{"compound": "Pt2SSe3", "space_group": "Pm", "method": "LDA", "density of states N(E) averaged over approximately EF ± 0.2 eV [states/eV per atom]": 0.163}
{"compound": "alpha-Hf(0001) surface", "system": "7.6 Å film", "method": "PBEsol", "density of states N(E) averaged over approximately EF ± 0.2 eV [states/eV per atom]": 1.795}
{"compound": "CeCo2Si2", "space_group": "I4/mmm", "system": "(100) surface, 5.8 Å film", "method": "r2SCAN", "remark": "doubtful", "density of states N(E) averaged over approximately EF ± 0.2 eV [states/eV per atom]": 1.579}
{"compound": "TiOCl", "space_group": "Pmmn", "method": "rev-vdW-DF2", "density of states N(E) averaged over approximately EF ± 0.2 eV [states/eV per atom]": 0.526}